Computed values

Mg2SnO4 (space group #166), NM calculation by r2SCAN+rVV10 -> energy of formation -2.39 eV per atom
Ca11Al14O32 (space group #5) by r2SCAN -> energy of formation -3.30 eV per atom
Na3LiPt4As4S8 (space group #1) by rev-vdW-DF2 -> energy of formation -0.65 eV per atom
PtP4F12 (space group #217) by HSE06+D3 -> energy of formation -2.40 eV per atom
RbTh2(AsO4)3 (space group #15) by PBEsol -> energy of formation -2.29 eV per atom
trirutile ZnTa2O6 by r2SCAN -> energy of formation -2.79 eV per atom
Ba15EuNi16O32 (space group #6) by r2SCAN+U -> energy of formation -2.01 eV per atom
CeThO4 (space group P4/mmm) by PBEsol -> energy of formation -3.72 eV per atom